Computed values

* rhombohedral Bi₆MoO₁₂ (R-3, No. 148): r²SCAN+rVV10 enthalpy of formation -1.5 eV atom⁻¹
* hexagonal CaGa₂P₂ (P6₃/mmc, No. 194): r²SCAN+rVV10 enthalpy of formation -0.8 eV atom⁻¹
* tetragonal ordered Mg₀.₂₅Cd₀.₅Zn₀.₂₅Se (I-4, No. 82): r²SCAN+rVV10 enthalpy of formation -0.9 eV atom⁻¹
* tetragonal DyIr₂Si₂ (I4/mmm, No. 139): r2SCAN meta-GGA enthalpy of formation -1.2 eV atom⁻¹
* orthorhombic BiSc₃Te₂ (Cmcm, No. 63): r²SCAN+rVV10 enthalpy of formation -1.2 eV atom⁻¹
* double perovskite Sr₂LuIrO₆: r2SCAN meta-GGA enthalpy of formation -2.6 eV atom⁻¹
* monoclinic Ti₁₆Ge₄BN₇ (Pm, No. 6), non-spin-polarized: r2SCAN meta-GGA enthalpy of formation -1.3 eV atom⁻¹
* YCuSi2 (Cmcm): r2SCAN meta-GGA enthalpy of formation -0.6 eV atom⁻¹
* orthorhombic La₈RuIr₂₄Al₁₅ (Cmm2, No. 35): r2SCAN meta-GGA enthalpy of formation -0.9 eV atom⁻¹
* cubic TcRhAl₂ (Fm-3m, No. 225): r2SCAN meta-GGA enthalpy of formation -0.7 eV atom⁻¹
* Na8SnSb4 (Fd-3m): r²SCAN+rVV10 enthalpy of formation -0.5 eV atom⁻¹
* orthorhombic Ce₂ThO₆ (Immm, No. 71): r2SCAN meta-GGA enthalpy of formation -3.9 eV atom⁻¹
* InGe2SbTe5 (P3m1): r²SCAN+rVV10 enthalpy of formation -0.2 eV atom⁻¹
* Zr8C3N2 (C2/m): r²SCAN+rVV10 enthalpy of formation -1.2 eV atom⁻¹
* triclinic Cs₂₀CBi₁₆ (P1, No. 1), non-spin-polarized: r²SCAN+rVV10 enthalpy of formation -0.4 eV atom⁻¹
* tetragonal In₂SiTe₄ (I-4, No. 82): r²SCAN+rVV10 enthalpy of formation -0.1 eV atom⁻¹
* cubic LuRh₂Tl (Fm-3m, No. 225): r2SCAN meta-GGA enthalpy of formation -0.6 eV atom⁻¹
* hexagonal HfMn₆Si₆ (P6/mmm, No. 191): r2SCAN meta-GGA enthalpy of formation -0.4 eV atom⁻¹
* hexagonal Mg₅Ir₃O₁₂ (P-62m, No. 189): r2SCAN meta-GGA enthalpy of formation -1.8 eV atom⁻¹
* TiSe (P63/mmc): GGA-PBEsol enthalpy of formation -1.2 eV atom⁻¹; vs measured: TiSe (phase not stated): formation enthalpy = -222 kJ/mol (298.15 K, provisional value, uncertainty 42 kJ/mol, phase homogeneity range uncertain, calorimetry)
* cubic Ru₂HfSi (Fm-3m, No. 225): r2SCAN meta-GGA enthalpy of formation -0.8 eV atom⁻¹
* orthorhombic CuSbSe (Pnma, No. 62): r²SCAN+rVV10 enthalpy of formation -0.1 eV atom⁻¹
* tetragonal TmBi₂O₄I (P4/mmm, No. 123): r2SCAN meta-GGA enthalpy of formation -2.1 eV atom⁻¹
* cubic Hf₄Co₇Ge₆ (Im-3m, No. 229): r2SCAN meta-GGA enthalpy of formation -0.5 eV atom⁻¹
* hexagonal Ca₆AuIn₂ (P-62m, No. 189): r2SCAN meta-GGA enthalpy of formation -0.5 eV atom⁻¹
* Cs2Cd2O3 (P21/c): r2SCAN meta-GGA enthalpy of formation -1.2 eV atom⁻¹
* orthorhombic LaCo₁₀Ga₃ (Fmm2, No. 42): r2SCAN meta-GGA enthalpy of formation -0.1 eV atom⁻¹
* zinc-blende gallium antimonide (F-43m, No. 216), non-spin-polarized: r²SCAN+rVV10 enthalpy of formation -0.2 eV atom⁻¹; vs measured: GaSb (F-43m): formation enthalpy = -43.9 kJ/mol (298 K)
* hexagonal ZnWN₂ (P6₃mc, No. 186): r²SCAN+rVV10 enthalpy of formation -0.5 eV atom⁻¹
* trigonal Mg₂Al₂Te₂S₃ (P-3m1, No. 164): r2SCAN meta-GGA enthalpy of formation -1.2 eV atom⁻¹
* Ca5ZnO6 (C2/m): r2SCAN meta-GGA enthalpy of formation -2.9 eV atom⁻¹
* monoclinic Ca₁₅Bi₃₂MgO₆₄ (C2/m, No. 12): r²SCAN+rVV10 enthalpy of formation -1.9 eV atom⁻¹